First-principles data

DFT-r2SCAN run on CaZnSb2 (space group #139) finished: lowest optical phonon at the zone centre (negative if imaginary) = -88.43 cm⁻¹
PET-OMat-S (machine-learned potential) run on CsCdCoH6 (space group #149) finished: lowest optical phonon at the zone centre (negative if imaginary) = 35.19 cm⁻¹
PET-OMAD-S (machine-learned potential) run on Ta4V3W (space group P4/mmm) finished: lowest optical phonon at the zone centre (negative if imaginary) = 37.23 cm⁻¹
SevenNet-0 (machine-learned potential) run on Ta2W5 (space group #12) finished: lowest optical phonon at the zone centre (negative if imaginary) = 77.16 cm⁻¹
SevenNet-0 (machine-learned potential) run on rutile MnF2 (space group #136) finished: lowest optical phonon at the zone centre (negative if imaginary) = 71.95 cm⁻¹
DFT-r2SCAN run on Cr3Ni2 (space group #123) (remark: doubtful) finished: lowest optical phonon at the zone centre (negative if imaginary) = 88.65 cm⁻¹
EAM (force field) run on Co7Cu (space group #44) finished: lowest optical phonon at the zone centre (negative if imaginary) = 92.93 cm⁻¹
DFT-PBEsol run on Ag2PdO2 (space group #71), +1% (010) biaxial strain finished: lowest optical phonon at the zone centre (negative if imaginary) = 32.71 cm⁻¹
EAM (force field) run on Co5Al3 (space group #156) (remark: doubtful: it relaxed to a cell whose proportions differ from the given one's by over 8%) finished: lowest optical phonon at the zone centre (negative if imaginary) = 46.06 cm⁻¹
MACE-MPA-0 (machine-learned potential) run on BaSr2CaSn2Ti2O12 (space group R3m) finished: lowest optical phonon at the zone centre (negative if imaginary) = -184.1 cm⁻¹
DFT-PBEsol run on Cr3Sn (space group #223) finished: lowest optical phonon at the zone centre (negative if imaginary) = 94.86 cm⁻¹
MACE-MPA-0 (machine-learned potential) run on LiLa2NbO6 (space group #146) finished: lowest optical phonon at the zone centre (negative if imaginary) = 91.00 cm⁻¹
DFT-HSE06 run on Y2PdZn (space group #123) finished: lowest optical phonon at the zone centre (negative if imaginary) = 83.68 cm⁻¹
DFT (LDA) run on SrCuBi (space group P4/nmm) finished: lowest optical phonon at the zone centre (negative if imaginary) = 34.34 cm⁻¹
PET-OMat-S (machine-learned potential) run on Hf4ZrCo5 (space group #123) finished: lowest optical phonon at the zone centre (negative if imaginary) = 40.10 cm⁻¹
GFN1-xTB (tight binding) run on Cu7Cd (space group #225) finished: lowest optical phonon at the zone centre (negative if imaginary) = 49.26 cm⁻¹
PET-OMat-S (machine-learned potential) run on Co6PdFe (space group #25) finished: lowest optical phonon at the zone centre (negative if imaginary) = 94.51 cm⁻¹
DFT-PBEsol run on WMoCo (space group #44) finished: lowest optical phonon at the zone centre (negative if imaginary) = 60.56 cm⁻¹
HSE06+D3(BJ) run on C10H6N4O4 (space group #69), P = 1 GPa finished: lowest optical phonon at the zone centre (negative if imaginary) = 89.46 cm⁻¹
DFT-PBEsol run on CaLaGaGe (space group #38) finished: lowest optical phonon at the zone centre (negative if imaginary) = 99.29 cm⁻¹
MACE-MPA-0 (machine-learned potential) run on Cd3PrBi2 (space group #164) finished: lowest optical phonon at the zone centre (negative if imaginary) = 41.63 cm⁻¹
PET-OMat-S (machine-learned potential) run on NbIr2Co (space group #123) finished: lowest optical phonon at the zone centre (negative if imaginary) = 120.0 cm⁻¹
PET-OMat-S (machine-learned potential) run on Ca8BiAsTe4Br2 (space group #21) finished: lowest optical phonon at the zone centre (negative if imaginary) = 50.22 cm⁻¹
HSE06+D3(BJ) run on CTe2 (space group #64), P = 1.5 GPa finished: lowest optical phonon at the zone centre (negative if imaginary) = 46.15 cm⁻¹